Simulation summary

When ruthenium-99 Mössbauer spectra of Ru3Al2Sn (P4/mmm) is calculated with r²SCAN, the mean isomer shift against Ru metal is -0.53 mm/s.

We ran r2SCAN+rVV10 on C12H9BrClN3O3 (Cc) and found that its formation energy is -0.10 eV/atom.

We ran r²SCAN on La3AlGe (Fmmm) and found that its unscreened plasma energy of free electrons is 2.33 eV, its least unscreened plasma energy over polarisations is 1.50 eV, its lowest plasmon is 12.29 eV, its sunlight absorbed by an opaque piece is 41 %, its daylight through a 10 nm film is 19 % and its width of hyperbolic range is 0.00 eV.

When K2UTiO6 (Fm-3m) is calculated with HSE06, the calculated least direct gap is 3.62 eV, the calculated band gap with spin-orbit coupling is 3.24 eV and the calculated least direct gap with spin-orbit coupling is 3.38 eV.

We ran r2SCAN+rVV10 on TlPuSe2 (P6_3/mmc) and found that its nearest neighbours (Pu–Se) is 2.92 Å and its nearest neighbours (Tl–Se) is 3.32 Å.

We ran r²SCAN on KPt4Ge4 (I422) and found that its interband ε2 (0.5 eV) is 13, its interband ε2 (0.75 eV) is 10, its interband ε2 (1 eV) is 12, its interband ε2 (1.25 eV) is 10, its interband ε2 (1.5 eV) is 10 and its interband ε2 (2 eV) is 16.

We ran r²SCAN on Ta3Ni4Si4 (Immm) and found that its mean Bader charge (Ta) is 1.27 e, its mean Bader charge (Ni) is -0.62 e and its mean Bader charge (Si) is -0.33 e.

When GdPaRu2 (P4/mmm) is calculated with r²SCAN, the net magnetic moment is 1.75 μB/atom.